GGA-PBEsol run on orthorhombic MoW2 (No. 69), uniaxial strain ε = +0.75% along [010] finished: volume = 15.7 Å³ per atom
LDA run on trigonal Al5Ga3As8 (No. 156), (11-20) biaxial strain, ε = -1.2% finished: volume = 21.9 Å³ per atom